{"compound": "Rb2AgIrBr6", "space_group": "Fm-3m", "method": "HSE06, on r²SCAN's cells", "HSE06 gap pressure coefficient ∂E_g/∂p [meV per GPa]": 1.9}